Simulation summary

At the r2SCAN meta-GGA level, ZnO:Ce (P6_3mc, N_Ce = 8.8×10²⁰ cm⁻³, substitutional on 2.08% of the Zn sublattice) (periodic array of neutral dopants, undoped r2SCAN lattice, site symmetry m, no SOC) (remark: not checked against measurements; another form is close in energy, and other methods may prefer it; the relaxation didn't fully converge) shows a mean energy of the third-lowest majority-spin Ce f level in the conduction band (above the valence band edge) of 3.95 eV, a bottom of the third-lowest majority-spin Ce f level in the conduction band (above the valence band edge) of 3.83 eV, a top of the third-lowest majority-spin Ce f level in the conduction band (above the valence band edge) of 4.06 eV, a filling of the third-lowest majority-spin Ce f level in the conduction band of 0.0 % and a share on Ce of the third-lowest majority-spin Ce f level in the conduction band of 81 %.